Calculated properties

When the gas-phase dissociative electron attachment e⁻ + SbH2Et → SbH2⁻ + C2H5 is calculated with PBE0-D3(BJ)//ωB97X-D3(BJ) (remark: not checked against measurements), the minimum energy thermochemically required for the reaction at 0 K is 0.90 eV.
When the oxidation of the Si–H bond in Si(OH)F2-H by H2O2 in aqueous solution (multistep oxidation in 1 M etchant with 3 extra explicit solvent waters) is calculated with DLPNO-CCSD(T)/CBS//B3LYP-D4 plus ωB97M-V/SMD solvation (remark: this method missed its lab check; in ωB97M-V/SMD it lies below a neighboring minimum, so is no barrier from that side), the Gibbs energy of activation for TS1 measured from the separated reactants (Si-O formation and H transfer, 25 °C) is 41.6 kJ mol⁻¹.
We ran r2SCAN ΔSCF on r2SCAN+rVV10 geometries on a C atom (in CH3; bonded to 3 H, and to O of the surface) of reacted SiMe3(NMe2) (split into C4H12NSi (on Ir and O) and CH3 (on O)) on O-covered Ir(111) (0.25 ML, fcc sites, 2×2) (adsorbate coverage of 0.98 per nm²) (remark: not checked against measurements; other products may be lower) and found that its C 1s BE shift from C attached to 3 H and one Si in TMSDMA vapor, after addition of the adsorbate-free substrate's work function is 2.18 eV, its initial-state contribution to the C 1s core-level shift relative to C bonded to 3 H and Si in gas-phase SiMe3(NMe2), with the work function of the adsorbate-free surface added is 4.04 eV and its final-state term of ΔEB(C 1s) relative to C bonded to 3 H and Si in gaseous (CH3)3SiN(CH3)2 (adsorbate-free work function φ added to the surface EB) is -1.86 eV.
When the bimolecular gas-phase abstraction step CH3 + MoCl4 → CH3Cl + MoCl3 is calculated with ωB97X-D3(BJ), the activation entropy at 298 K and 1 bar (from separated reactants, quartet path) is -116.0 J/(mol K) and the zero-point contribution to the activation enthalpy (from separated reactants, quartet path) is 10.4 kJ/mol.
We ran rev-vdW-DF2//PBE0-D3(BJ) on the gas-phase reaction tmeda → CH3N(CH3)CHCH2 + HN(CH3)2 (tmeda: tetramethylethylenediamine) (remark: not checked against measurements) and found that its 298 K enthalpy of reaction is 45.2 kJ mol⁻¹.
We ran DD-r2SCAN on N-site Ge in 2H-aluminum nitride (M_tot = 1 μ_B at q = 0, M_tot = 0 μ_B at q = -1) and found that its (0/-1) thermodynamic transition level above the valence band edge is 3.47 eV and its (0/-1) thermodynamic transition level below the conduction band edge is 3.18 eV.
When the gas-phase silylation Ru(acac)2(CO)2 + Si2H6 → Ru(SiH3)(acac)(CO)2 + SiH3OC(CH3)(CHC(CH3)(O)) (acac: acetylacetonate) is calculated with transition-state theory with Eckart tunneling on ωB97M-V//ωB97X-D3(BJ) (remark: not checked against measurements; part of the path wasn't followed, so the barrier may be higher; a far lower saddle may exist), the log10 of the per-collision reaction probability at 100 °C in the high-pressure limit is -24.5, the log10 of the per-collision reaction probability at 200 °C in the high-pressure limit is -20.6, the log10 of the per-collision reaction probability at 300 °C in the high-pressure limit is -18.0 and the log10 of the per-collision reaction probability at 400 °C in the high-pressure limit is -16.1.
We ran HSE06 ΔSCF on r2SCAN+rVV10 geometries on a C atom (in C5H9O2; bonded to 3 H and C; one of 2 alike) of reacted acetylacetone (enol) (turned into C5H9O2 (with H from the slab, on Si)) on H-capped Si(111) with H bonded 1:1 to the top-layer Si atoms (adsorbate coverage of 0.87 per nm²) (remark: not checked against measurements; other products may be lower) and found that its ΔEB(C 1s) relative to C bound to 3 H and C (non-H neighbor at 1.50 Å) in the free Hacac molecule is -1.57 eV.
We ran DD-RSH-CAM on P-site Cl in zincblende gallium(III) phosphide [F-43m] (remark: a further charge may be stable) and found that its highest stable charge q is 2 e.
When the reaction Cl(g) → Cl(surface) on Cl-adsorbed GaAs(110) (θ = 3.0 Cl/nm², initially adsorbate-free surface) (surface unit cell of 1.35 nm²) is calculated with RPBE//r2SCAN+rVV10 (remark: r2SCAN+rVV10 missed its lab check on metals; a rebuilt layer, which a real surface needn't reach), the mean reaction energy between zero coverage and this coverage is -2.75 eV.
We ran DFT-r2SCAN on a free-standing 0.59 nm diameter [100] nanowire of IrAl [Pm-3m] (6 atoms per repeat, as Al3Ir3) (remark: magnetic here, unlike the bulk, perhaps spuriously; functionals differ widely on its moments; its moments gain little, and may vanish with more k-points; a lower magnetic state may have been missed) and found that its maximum atomic magnetic moment is 0.37 μB, its minimum local magnetic moment (negative if antiparallel to the largest) is -0.02 μB and its sum of local magnetic moments per 6-atom cell is 0.76 μB.
We ran DD-RSH-CAM on interstitial Ru in B-Ta2O5 [C2/c] and found that its closest ruthenium–oxygen distance, charge state +6 is 1.84 Å, its closest ruthenium–oxygen distance, charge state +5 is 1.88 Å, its closest ruthenium–oxygen distance, charge state +4 is 1.90 Å, its closest ruthenium–oxygen distance, charge state +3 is 1.95 Å, its closest ruthenium–oxygen distance, charge state +2 is 2.03 Å and its closest ruthenium–oxygen distance, charge state +1 is 2.03 Å.
We ran ωB97M-V//ωB97X-D3(BJ) on Ni(acac)2 + AlH3 → NiH(acac) + AlH2(acac) (ligand exchange, gas phase) (acac: acetylacetonate) (remark: not checked against measurements; a ground state's spin is unsure) and found that its H(products) − H(reactants) at 298 K is -88.5 kJ mol⁻¹, its ΔG of reaction at 100 °C and 1 bar is -97.6 kJ mol⁻¹, its ΔG of reaction at 200 °C and 1 bar is -100.9 kJ mol⁻¹, its ΔG of reaction at 300 °C and 1 bar is -104.4 kJ mol⁻¹ and its ΔG of reaction at 400 °C and 1 bar is -107.9 kJ mol⁻¹.
We ran LAK + defect scattering theory on antisite Si on the Ti sublattice in hexagonal pentatitanium trisilicide (Ti5Si3) [P6_3/mcm] (crystallographic position 4d, occupied by Ti in the ideal crystal) (remark: not checked against measurements; only the initial slope, as a whole at.% may add far less) and found that its isotropic average of the dilute-limit defect resistivity per at.% is 81.3 μΩ cm per at.%.
We ran DFT-HSE06 on interstitial O2 in amorphous In-Zn-O (In:Zn = 2:1) (site beside a cavity, triplet O2 when q = 0, metal-bonded through only one O, O–In bond length 2.56 Å) (remark: a learned potential made the glass; not checked against measurements, and a related check on crystals missed; one site in one model) and found that its (0/-2) thermodynamic transition level below the conduction band edge is 0.31 eV, its (0/-1) thermodynamic transition level below the conduction band edge is 0.17 eV and its (-1/-2) thermodynamic transition level below the conduction band edge is 0.46 eV.
We ran LAK on r2SCAN geometries on a Zn atom (bonded to 3 O; to 4 O without the defect; 2.67 Å from the defect) at an O vacancy holding two H (charge +2; as one H on metal and a hydroxyl; the missing O was bonded to 2 In and 2 Zn; nearest metals In at 2.0 Å, Zn at 2.2 Å, In at 2.4 Å, Zn at 2.7 Å and Zn at 3.1 Å) in amorphous In-Ga-Zn oxide (In:Ga:Zn = 3:1:1) (remark: such values missed their lab check; a learned potential made the glass) and found that its ⁶⁷Zn quadrupole coupling constant (C_Q) is 51.9 MHz.